(H$_{3}$O)NO$_{3}$·2H$_{2}$O [P2$_{1}$2$_{1}$2$_{1}$] was studied in r2SCAN+rVV10, where its NN H–O separation equals 0.98 Å and its NN N–O separation equals 1.25 Å.